When Pb2GeTe2Se in C2/c is calculated with r2SCAN0 (remark: doubtful: it includes the strain energy of another functional's geometry), the ΔH$_{mix}$ relative to Pb$_2$GeTe$_3$ (Immm) and Pb$_2$GeSe$_3$ (Immm) is 6.691 meV per atom.